DFT results

According to Stillinger-Weber (force field), ordered Cd0.75Hg0.25Se0.5Te0.5 in Amm2, no. 38 (remark: without LO-TO splitting) has a maximum zone-center phonon frequency (no LO-TO splitting) of 238 1/cm.

According to PBEsol, Pb2CN2Cl2 in C2/m (remark: without LO-TO splitting) has a maximum zone-center phonon frequency (no LO-TO splitting) of 1985 1/cm.

According to PET-OMat-S (machine-learned potential), AuSnAs in C2 (remark: without LO-TO splitting) has a maximum zone-center phonon frequency (no LO-TO splitting) of 222 1/cm.

According to PET-MAD-S 1.6 (machine-learned potential), Pt6Al8Si in R-3 (remark: without LO-TO splitting) has a maximum zone-center phonon frequency (no LO-TO splitting) of 373 1/cm.

According to rVV10, C8H18N2O4 in C2/m, no. 12 (pressure: 6 GPa) (remark: without LO-TO splitting) has a maximum zone-center phonon frequency (no LO-TO splitting) of 3124 1/cm.

According to PBEsol, ordered RbZn0.5Hg0.5F3 in Fm-3m, no. 225 (remark: without LO-TO splitting) has a maximum zone-center phonon frequency (no LO-TO splitting) of 480 1/cm.

At the PBEsol level, CaCoNi3O8 in R-3m, no. 166 (remark: without LO-TO splitting) shows a maximum zone-center phonon frequency (no LO-TO splitting) of 608 1/cm.

At the PBEsol level, wurtzite GeC (-2.25% equibiaxial strain in (0001), other strain components zero) (remark: without LO-TO splitting) shows a maximum zone-center phonon frequency (no LO-TO splitting) of 783 1/cm.

According to MACE-MPA-0 (machine-learned potential), Gd2CoAl4Sn2 in I4/mmm (remark: without LO-TO splitting) has a maximum zone-center phonon frequency (no LO-TO splitting) of 378 1/cm.

At the PET-OMat-S (machine-learned potential) level, Nb4MoIr3 in I4/mmm, no. 139 (remark: without LO-TO splitting) shows a maximum zone-center phonon frequency (no LO-TO splitting) of 252 1/cm.

At the MACE-MPA-0 (machine-learned potential) level, NbSe2 in I41/a, no. 88 (remark: doubtful; without LO-TO splitting) shows a maximum zone-center phonon frequency (no LO-TO splitting) of 230 1/cm.

At the SevenNet-l3i5 (machine-learned potential) level, Rb2MnI6 in Fm-3m, no. 225 (remark: without LO-TO splitting) shows a maximum zone-center phonon frequency (no LO-TO splitting) of 184 1/cm.

According to PBEsol, KLaSn2O6 in P4/mmm, no. 123 (remark: without LO-TO splitting) has a maximum zone-center phonon frequency (no LO-TO splitting) of 732 1/cm.

At the PET-MAD-S 1.6 (machine-learned potential) level, YAl12 in Fm-3m, no. 225 (remark: without LO-TO splitting) shows a maximum zone-center phonon frequency (no LO-TO splitting) of 439 1/cm.

According to PBEsol, Ba2CaB2O6 in R-3m (remark: without LO-TO splitting) has a maximum zone-center phonon frequency (no LO-TO splitting) of 1215 1/cm.

At the PBEsol level, IrPt2Cu3 in Pmmm (remark: without LO-TO splitting) shows a maximum zone-center phonon frequency (no LO-TO splitting) of 230 1/cm.